Simulation summary

[r2SCAN meta-GGA] interstitial H at the Σ5 (310)[001] symmetric tilt grain boundary in θ-CuAl2, Γ = 1/0.91 atoms/nm² (remark: not checked against measurements): segregation energy from an interstitial site in bulk CuAl2 (negative if bound) (most stable site) = 0.03 eV
[r2SCAN meta-GGA] interstitial C at the metastable form of the coincidence interface of Al-terminated θ-CuAl2(001) with N-terminated WC-type TaN(0001), area per solute 1.08 nm², supercell with 3:15 surface cells, rotation angle 15°, in-plane strains in TaN of 0.1% and -3.7% (remark: not checked against measurements; an idealized interface, with no sites tried inside the TaN; the clean interface may be only metastable; a lower structure may exist): segregation energy from an interstitial site in bulk CuAl2 (negative if bound) (most stable site) = -0.43 eV
[r2SCAN meta-GGA] interstitial F at the coincidence interface of Al-terminated θ-CuAl2(001) with O-terminated α-quartz SiO2(0001), solute at the most stable interstitial site, one per 1.08 nm², 3:5 coincidence cell, 15° rotation, SiO2 strained by 3.5% and -0.4% (remark: not checked against measurements; an idealized interface, with no sites tried inside the SiO2; the partner has distorted): segregation energy from an interstitial site in bulk CuAl2 (negative if bound) = -1.84 eV
[rev-vdW-DF2] interstitial H at the coincidence interface of Al-terminated θ-CuAl2(001) with two sheets of graphene, one solute atom per 1.08 nm², matched at 3:20 surface cells, rotated by 15°, graphene strained by 3.5% and -0.4% (remark: not checked against measurements; an idealized interface, with no sites tried inside the graphene): segregation energy from an interstitial site in bulk CuAl2 (negative if bound) (most stable site) = -0.33 eV
[RPBE] interstitial N at the coincidence interface of Al-terminated θ-CuAl2(001) with TiN(001), area per solute 0.72 nm², supercell with 1:4 surface cells, rotation angle 0°, in-plane strains in TiN of 0.3% and 0.3% (remark: not checked against measurements; an idealized interface, with no sites tried inside the TiN): segregation energy from an interstitial site in bulk CuAl2 (negative if bound) (most stable site) = 0.00 eV